Computed values

unsupported (001) slab of rutile GeO2 (space group P42/mnm) containing 9 cation layers, unpassivated by r2SCAN+rVV10 (remark: not checked against measurements) → σ_surf along the 4.40 Å cell vector (tension-positive convention) 4.78 N/m, surface stress τ transverse to the 4.40 Å unit-cell edge (τ > 0 tensile) 4.78 N/m, shear surface stress along the 4.40 Å cell edge (absolute value) 6.98 N/m